When an N-atom adlayer on TiSi(210) (Si/Ti-terminated) (axes b < c < a, 5.1 N atoms/nm²) is calculated with RPBE on rescaled rev-vdW-DF2 geometries (remark: the same calculation in rev-vdW-DF2 missed its lab check on pure metals), the mean adsorption energy per N atom (N taken from gaseous NH3 minus 3/2 H2, negative if exothermic) is 0.13 eV.